Computed values

We ran B3LYP-D4/C-PCM on the third transition state for cleavage of the Si–Ge bond in the SiGe cluster model Si(OH)₃-Ge(SiH₃)₃ by HF₂⁻ in aqueous solution (3 further explicit waters, etchant at 1 mol/L, associative path; at this point: H transfer) and found that its r(Si–Ge_leaving) is 4.079 Å and its abs(ν_imag) is 1273 cm^-1.